First-principles data

1. (110) twin boundary in MnP-type NiSi with interstitial carbon, solute concentration per unit boundary area: 1.47 nm⁻²: DFT-PBEsol (remark: not checked against measurements) E_seg at the most stable site vs. the same site type in bulk NiSi (negative if bound) -0.73 eV